First-principles data

| Crystal | Space group | Method | Calculated electronic band gap [eV] |
|---|---|---|---|
| InCo2NaSe4 | P-3m1 | r²SCAN+rVV10 | 0.98 |